First-principles data

At the MACE-MPA-0 (machine-learned potential) level, Ti5Ni6Cu in Immm shows a volume per atom of 13.3 Å3/atom.

At the HISS level, C4H8N2O2Se in P-1 (at 4.5 GPa) shows an electron effective mass m* of 2.51 m₀.